Q: What does GGA-PBEsol give for ZnGaNO (Pca2$_{1}$, No. 29) (+3% uniaxial deformation along [100])?
A: The m$_{e}$* is 0.15 m_0.

Q: What does rVV10 give for C$_{18}$H$_{16}$S$_{2}$ (P2$_{1}$/c, No. 14) (P = 3 GPa) (remark: doubtful: the cell isn't fully relaxed)?
A: The m$_{e}$* is 2.14 m_0.

Q: What does r²SCAN give for dinickel orthosilicate (Ni$_{2}$SiO$_{4}$) (Fd-3m, No. 227) (uniaxial [111] strain of -1.5%, laterally clamped)?
A: The m$_{e}$* is 1.50 m_0.

Q: What does vdW-DF-cx give for InGe$_{3}$O$_{6}$H$_{3}$ (R3m, No. 160)?
A: The m$_{e}$* is 1.50 m_0.

Task: estimate the mBJ result for SrHOF (P6$_{3}$mc, No. 186).
Answer: m$_{e}$* 0.61 m_0

Task: estimate the r²SCAN+D3(BJ) result for Sc2Bi2Sb2Te9 (Cm) (at 4 GPa).
Answer: m$_{e}$* 0.77 m_0

Task: estimate the r²SCAN result for spinel zinc gallium oxide (Fd-3m, No. 227).
Answer: m$_{e}$* 0.26 m_0

Task: estimate the rev-vdW-DF2 result for lanthanum orthotantalate (LaTaO$_{4}$) (Pbca, No. 61).
Answer: m$_{e}$* 0.53 m_0

Q: What does TASK give for Te (P41)?
A: The m$_{e}$* is 0.54 m_0.
Experimentally, Te (P3121) has an electron mass of 0.08 m_e.

Task: estimate the LDA result for AgGa2S3I (Cm).
Answer: m$_{e}$* 0.19 m_0

Task: estimate the r²SCAN result for MgSn$_{5}$O$_{6}$ (P4mm, No. 99) ((001)-plane biaxial strain: +2%, cell clamped out of plane).
Answer: m$_{e}$* 0.39 m_0

Q: What does MS1 give for Zn$_{2}$TiSe$_{4}$ (I-42m, No. 121)?
A: The m$_{e}$* is 0.59 m_0.

Q: What does r²SCAN give for AlTaN$_{2}$O (P4mm, No. 99) (P = 10 GPa)?
A: The m$_{e}$* is 0.53 m_0.

Q: What does GGA-PBEsol give for BaPbTi$_{2}$O$_{6}$ (Pmm2, No. 25) (at the lattice parameters of BaPbSn$_{2}$O$_{6}$) (remark: doubtful)?
A: The m$_{e}$* is 0.82 m_0.

Q: What does r²SCAN give for MgYNO (Pca21) (remark: doubtful)?
A: The m$_{e}$* is 0.31 m_0.

Q: What does r²SCAN give for Tl$_{2}$TeO$_{2}$F$_{4}$ (I4/m, No. 87)?
A: The m$_{e}$* is 0.90 m_0.

Task: estimate the r²SCAN result for magnesium dicarbide (MgC$_{2}$) (P4$_{2}$/mnm, No. 136) (biaxially strained by +1.5% in the (110) plane).
Answer: m$_{e}$* 0.44 m_0

Task: estimate the LDA result for Ba$_{2}$AuO$_{2}$Br (R-3m, No. 166).
Answer: m$_{e}$* 0.65 m_0

Task: estimate the HLE17 result for C$_{26}$H$_{10}$F$_{2}$N$_{4}$S$_{2}$ (P-1, No. 2) (P = 4 GPa) (remark: doubtful).
Answer: m$_{e}$* 0.98 m_0

Task: estimate the r²SCAN result for MgVO$_{3}$ (Cmcm, No. 63) ((100)-plane biaxial strain: +2.4%, cell clamped out of plane).
Answer: m$_{e}$* 2.32 m_0

Task: estimate the r²SCAN+rVV10 result for TiPt$_{2}$Se$_{5}$Te (Cm, No. 8) (remark: doubtful: the gap is so narrow that the bands may be inverted).
Answer: m$_{e}$* 1.45 m_0

Task: estimate the LDA result for Ge$_{2}$H$_{12}$B$_{2}$N$_{2}$ (P2$_{1}$/c, No. 14).
Answer: m$_{e}$* 0.74 m_0

Q: What does r²SCAN+D3(BJ)-ATM give for C$_{10}$H$_{5}$ClO$_{3}$ (P-1, No. 2)?
A: The m$_{e}$* is 7.00 m_0.

Q: What does r²SCAN give for K2TaNbO6 (Cm) (+1% uniaxial strain along [001])?
A: The m$_{e}$* is 0.65 m_0.